Calculated properties

Sr2MnFeO6 [#123] by OFR2 → mean density of states in a window of roughly ±0.4 eV centred on EF 0.219 states/eV per atom, electron spin polarization in an energy window around EF 3.06 %, maximum local spin moment 2.918 μ_B